crystal	symmetry	system	theory	remark	result
Ti2PdPtGe2	P-4m2	-	r2SCAN0	-	atomic volume 17.0 Å3/atom
BaNi2P2	I4/mmm	-	vdW-DF	-	lowest optical-branch frequency at the BZ center (negative for an imaginary mode) 80.73 cm-1
ordered YHf0.5Ti1.5Ir2	C222	-	PET-OMat-S (machine-learned potential)	-	bulk modulus K 141 GPa
HgSc2Se2Te2	C2	+3% biaxial strain in the (001) plane, other dimensions held	r2SCAN meta-GGA	without LO-TO splitting	highest optical phonon frequency at Γ 271 cm-1